MFM capacitor at 0 V (ferroelectric: tetragonal P4mm PbTiO₃ (001), both electrodes: Ag (001)), 16 cation planes thick, ending in TiO2 below and PbO above, fcc Ag strained to fit the film, abrupt single-domain model, polarized toward the top interface, planes counted from the interface that the polarization points away from | r²SCAN+rVV10 (remark: not checked against measurements; the electrode is strained by up to 5.0%) | average atoms-in-molecules (AIM) charge per cation in cation layer 13: 2.30 e | average atoms-in-molecules (AIM) charge per cation in cation layer 14: 1.43 e | average atoms-in-molecules (AIM) charge per cation in cation layer 15: 2.29 e | average atoms-in-molecules (AIM) charge per cation in cation layer 16: 1.09 e